Computed values

Bi1 Cs1 I6 Tl2 (R3) | r²SCAN+rVV10 | field gradient Vzz (Cs): 2.87 ×10²¹ V/m² | field gradient's asymmetry (Cs): 0.00 | quadrupole coupling size (Cs): 0.238 MHz | highest NQR line (Cs): 0.051 MHz | field gradient Vzz (Bi): -1.37 ×10²¹ V/m² | field gradient's asymmetry (Bi): 0.00
MoPt12Cu3 (P4/mmm) | r²SCAN | mean Bader charge (Mo): 1.30 e | mean Bader charge (Pt): -0.23 e | mean Bader charge (Cu): 0.49 e